{"formula": "tetragonal AuPdTi", "sg": "#107", "case": "-1.5% biaxial (110) strain at constant perpendicular cell length", "xc": "PBEsol", "lowest zone-center optical phonon frequency (negative if imaginary) [cm⁻¹]": 139.9}
{"formula": "trigonal Rh9V2Hf", "sg": "#164", "case": "+1.6% equibiaxial strain in (0001)", "xc": "MACE-MPA-0 (machine-learned potential)", "lowest zone-center optical phonon frequency (negative if imaginary) [cm⁻¹]": 76.80}